{"compound": "LaCu2SnSb", "system": "(110)-oriented film, ~9 Å thick ({100} of the parent tetragonal lattice)", "method": "PBEsol", "vacuum work function [eV]": 3.92}
{"compound": "ilmenite-type CuVO3", "space_group": "R-3", "system": "Cd substituting for V, 1 in 8", "method": "mBEEF", "net spin magnetisation per cell [Bohr magnetons]": 3, "maximum spin magnetic moment on a single atom [Bohr magnetons]": 0.524}
{"compound": "Zr3Ge3N8", "space_group": "Imm2, #44", "system": "V(Ge) (q = 0) (5-fold site), vs. pure elements, 28 atoms/cell", "method": "PET-OMAD-S (machine-learned potential)", "formation energy E_f [eV]": 3.20}
{"compound": "calcium dichloride", "space_group": "P42/mnm, #136", "system": "(101)-oriented surface, 3.5 Å thick film", "method": "HSEsol", "ionization energy [eV]": 7.57}